LaNb(PO4)2(SO4) in Cc, (010) surface / r²SCAN+rVV10 / ionization energy 7.75 eV
MgHg2CdSe4 in I-42m, (001) surface / r²SCAN+rVV10 / ionization energy 5.92 eV
Al1 O4 Ta1(001) in Pbcn, orthorhombic / DFT-r2SCAN / ionization energy 8.11 eV
As2 In3 Li1 S2(001) in P-4m2, tetragonal / DFT-r2SCAN / ionization energy 4.69 eV
y-Y<sub>2</sub>Si<sub>2</sub>O<sub>7</sub>(001) / r²SCAN+rVV10 / ionization energy 7.54 eV
Be1 Cd1 Se2(102) in I-42d, tetragonal / DFT-r2SCAN / ionization energy 6.12 eV
Se3 Te1 Zn4(11-20) in R3m, rhombohedral / r²SCAN+rVV10 / ionization energy 5.61 eV
Ce1 Cs2 O3(110) in Cmc2<sub>1</sub>, orthorhombic / DFT-r2SCAN / ionization energy 3.11 eV
Ba1 Fe4 Mn2 O11(010) in Cc, monoclinic / r²SCAN+U / ionization energy 5.62 eV
zinc-blende HgSe(110) / r²SCAN+rVV10 / ionization energy 5.45 eV [experiment: HgSe (F-43m): ionisation energy 5.8 eV (photoelectric threshold)]
fluorite CaF<sub>2</sub>(111) / DFT-r2SCAN / ionization energy 8.51 eV [experiment: CaF2 (Fm-3m): ionisation energy 11.96 eV (printed as work function, Fermi energy plus half the gap)]
F7 O1 P1 Sn1(001) in Pbca, orthorhombic / r²SCAN+rVV10 / ionization energy 9.49 eV
In4 O12 Sn3(112) in P-1, triclinic / DFT-r2SCAN / ionization energy 7.02 eV
Cu1 O8 Tb1 W2(100) in P-1, triclinic / DFT-r2SCAN (remark: 4f levels left out) / ionization energy 5.31 eV
I4 Li1 Y1(010) in P2/c, monoclinic / DFT-r2SCAN / ionization energy 6.98 eV
Cd1 Cu1 In1 Se3(110) in I-42d, tetragonal / r²SCAN+rVV10 / ionization energy 5.24 eV
KBaAsO4 in Pnma, (210) surface / r²SCAN+rVV10 / ionization energy 6.18 eV
Hf1 O6 Si2(110) in C2/c, monoclinic / DFT-r2SCAN / ionization energy 7.21 eV
Cd4 Mg1 Se5(210) in I-4, tetragonal / r²SCAN+rVV10 / ionization energy 6.08 eV
Bi1 O6 Y3(0001) in R-3, rhombohedral / DFT-r2SCAN / ionization energy 4.02 eV
Ge1 Na2 O4 Zn1(010) in Pc, monoclinic / r²SCAN+rVV10 / ionization energy 5.67 eV
Al1 O4 V1(01-1) in P-1, triclinic / DFT-r2SCAN / ionization energy 7.24 eV
Ca5 Ge3 O11(01-1) in P-1, triclinic / r²SCAN+rVV10 / ionization energy 5.99 eV
Bi2In4Se9 in P21/m, (101) surface / r²SCAN+rVV10 / ionization energy 5.19 eV
YScO3 in Pnma, (121) surface / DFT-r2SCAN / ionization energy 6.41 eV
AgAlSi3O8 in P-1, (100) surface / DFT-r2SCAN / ionization energy 6.48 eV
B1 Li1 Mg1 O3(001) in C2/c, monoclinic / DFT-r2SCAN / ionization energy 6.42 eV
Ba2 S4 Si1(10-1) in P2<sub>1</sub>/m, monoclinic / r²SCAN+rVV10 / ionization energy 4.47 eV
As1 Hg1 Li1 O4(110) in Cmcm, orthorhombic / DFT-r2SCAN / ionization energy 6.28 eV
Cd4 Mg1 Te5(11-20) in P3m1, trigonal / r²SCAN+rVV10 / ionization energy 5.66 eV
Hf1 Se3(001) in P2<sub>1</sub>/m, monoclinic / r²SCAN+rVV10 / ionization energy 5.58 eV
Ga2 O5 Sr2(100) in Pbca, orthorhombic / DFT-r2SCAN / ionization energy 5.01 eV